Calculated properties

Crystal; System; Method; Remark; ΔG°(25 °C) [kJ/mol]
aqueous conversion of [MoO3(C9H6NO)(H2O)]⁻ (distorted octahedral, singlet, ligand bound by 1 phenolic O and 1 ring N) to [MoO3(C9H6NO)]⁻ (trigonal bipyramidal, singlet, ligand bound by 1 phenolic O and 1 ring N); "balanced by liquid water; ligand, in any protonation state: 8-hydroxyquinolinate"; LC-ωPBE-D3(BJ)/SMD//B3LYP-D4 with no outer waters; not checked against measurements; -15.5
aqueous conversion of [Ag(C2H8N2)(H2O)2]⁺ (roughly tetrahedral, singlet, ligand bound by 2 amine N) to [Ag(C2H8N2)(H2O)]⁺ (trigonal planar, singlet, ligand bound by 2 amine N); "balanced by liquid water; ligand, in any protonation state: ethylenediamine"; r²SCAN-D4/SMD//B3LYP-D4 with no outer waters; not checked against measurements; -5.5